Simulation summary

DFT (r2SCAN) predicts that HfGeO4 in I41/amd has a bulk elastic modulus of 222 GPa. In experiments on HfGeO4 (I41/a), the bulk modulus is 242 GPa.